Simulation summary

r2SCAN with HSE06 band edges gives a substitutional Si impurity at the Ga site (SiGa) in ordered Ga0.25Al0.75As (P-43m, cubic) a transition level above valence band (+1/0) of 1.88 eV and a transition level below conduction band (+1/0) of 0.02 eV.

r2SCAN meta-GGA predicts that a randomly mixed alloy of Cu2Cd0.083Mg0.917SiSe4 (Pmn21, orthorhombic) has a mixing energy of 0.1 meV/atom, an interaction parameter of 0.011 eV per shared site, a density of 4.74 g/cm³ and a volume above Vegard's law of 0.0 %.

r2SCAN meta-GGA gives the (10-11) facet of barium orthoborate (R-3c, rhombohedral) (outermost layer O, subsurface BaBO, from the bulk band edges) an ionization energy of 4.08 eV.

r2SCAN with HSE06 band edges predicts that an In vacancy (VIn) in indium pyrosilicate (C2/m, monoclinic) (in the growth limit that most favours this defect) has a formation energy with Fermi level at valence band top (charge +2) of 5.04 eV, a formation energy with Fermi level at valence band top (charge +1) of 5.90 eV, a formation energy with Fermi level at valence band top (charge 0) of 7.39 eV, a formation energy with Fermi level at valence band top (charge -2) of 10.50 eV and a formation energy with Fermi level at valence band top (charge -3) of 13.61 eV.

HSE06 hybrid DFT gives a Se vacancy (VSe) in Ag3InGa2Se6 (I-4, tetragonal) (Wyckoff site 8g, x = 0.23, y = 0.26, z = 0.12) (remark: further charges may be stable) a transition level above valence band (+2/0) of 0.39 eV and a transition level below conduction band (+2/0) of 0.87 eV.

r2SCAN meta-GGA gives the (011) facet of monazite-type strontium chromate(VI) (outermost layer O, subsurface O and Sr, from the bulk band edges) an ionization energy of 7.55 eV.

r2SCAN+rVV10 with HSE06 band edges predicts that a Sb vacancy (VSb) in diantimony triselenide (C2/m, monoclinic) (Wyckoff 4i, x = 0.11, y = 0, z = 0.45, growth conditions giving the defect its lowest formation energy) has a formation energy with Fermi level at valence band top (charge +1) of 0.66 eV, a formation energy with Fermi level at valence band top (charge -1) of 1.26 eV and a formation energy with Fermi level at valence band top (charge -3) of 1.45 eV.

HSE06 hybrid DFT gives the (-111) surface of C26H28CdN4O8 (P-1) (ending in H over H (out of C3H), C, HO (out of H2O2N), H (out of CH3), CH2 (out of CH3), H, HO, HON (out of H2O2N), CH, H, CH2, 3 C (out of C3H), N, C3H and 3 C, from the bulk band edges) an ionization energy of 5.73 eV.

r2SCAN meta-GGA gives a random alloy of Y0.25Sn0.75MgCu4 (F-43m) a mixing energy of 18.4 meV/atom, an interaction parameter of 0.588 eV per shared site, a density of 7.40 g/cm³ and a volume above Vegard's law of 0.5 %.

HSE06 hybrid DFT predicts that the (100) facet of Cu2SiS3 (Cmc21, orthorhombic) (outermost layer CuS, subsurface SiS, from the bulk band edges) has an electron affinity of 3.31 eV.

r2SCAN with HSE06 band edges predicts that a substitutional C impurity at the O site (CO) in 2H delafossite silver aluminium oxide (chemical potential limit: equilibrium with host decomposition phases) has a formation energy with Fermi level at valence band top (charge +1) of 8.61 eV, a formation energy with Fermi level at valence band top (charge 0) of 9.59 eV, a formation energy with Fermi level at valence band top (charge -1) of 11.92 eV and a formation energy with Fermi level at valence band top (charge -2) of 14.91 eV.

r2SCAN+U gives the (10-3) facet of BaMgMnF7 (P21/c, monoclinic) (outermost layer half a layer of BaMgMnF7, subsurface BaMgMnF7 and BaMgMnF7) a surface energy of 0.60 J/m2.

r2SCAN with HSE06 band edges gives an interstitial H atom (H_i) in ZnGaON (Pca21, orthorhombic) (in the growth limit that most favours this defect) a formation energy with Fermi level in mid gap of 1.08 eV.

r2SCAN+rVV10 with HSE06 band edges gives a substitutional Fe impurity at the Hf site (FeHf) in hafnium(IV) sulfide (R-3m, rhombohedral) a transition level above valence band (+1/0) of 0.30 eV, a transition level below conduction band (+1/0) of 1.51 eV, a transition level above valence band (0/-1) of 0.65 eV, a transition level below conduction band (0/-1) of 1.17 eV, a transition level above valence band (-1/-2) of 1.49 eV and a transition level below conduction band (-1/-2) of 0.33 eV.

r2SCAN with HSE06 band edges predicts that F on O's site in BaTi2O5 (Pnma) (site 4c at 0.1 0.25 0.92) (remark: further charges may be stable) has a transition level above valence band (+1/0) of 3.83 eV and a transition level below conduction band (+1/0) of 0.70 eV.

r2SCAN meta-GGA gives the (001) surface of Nb4N5 (I4/m) (ending in Nb4N5 over Nb4N5) a work function of 3.18 eV.

r2SCAN with HSE06 band edges gives Bi vacancy in CaBi2O4 (C2/c) (site 8f at 0.08 0.26 0.99, in the growth that favours it most) (remark: further charges may be stable) a formation energy with Fermi level in mid gap of 2.97 eV.

HSE06 hybrid DFT predicts that the (10-1) surface of SrVHTeO6 (P21/c) (ending in O over O (out of VO), Sr (out of SrO), O (out of SrO), Te, V (out of VO), HO and O, from the bulk band edges) has an ionization energy of 7.00 eV.

r2SCAN+rVV10 with HSE06 band edges predicts that a P vacancy (VP) in wurtzite indium monophosphide (in the growth limit that most favours this defect) (remark: further charges may be stable) has a formation energy with Fermi level in mid gap of 2.07 eV.

r2SCAN meta-GGA predicts that a self-trapped electron in RbSmMo2O8 (Pbcn) has a trapping energy of 0.74 eV, a level below conduction band of 1.78 eV, a distortion energy of 1.04 eV and a hopping barrier of 0.23 eV.

HSE06 on a learned potential's paths predicts that Al migration by the vacancy mechanism in GaAlSb2 (I-42d) (charge: 3, path: the easiest) has a migration barrier of 1.78 eV.

HSE06 hybrid DFT predicts that the (101) facet of BaPd2O3 (I41/amd, tetragonal) (outermost layer half a layer of Pd, subsurface BaO, from the bulk band edges) has an ionization energy of 3.61 eV.

r2SCAN meta-GGA predicts that the (10-11) facet of Ti5C4O (R-3m, rhombohedral) (outermost layer Ti, subsurface C, Ti, O and C) has a work function of 3.66 eV.

r2SCAN meta-GGA predicts that the (001) surface of Rb2BeF4 (Pnma) (ending in Rb over 2 F, from the bulk band edges) has an ionization energy of 7.15 eV.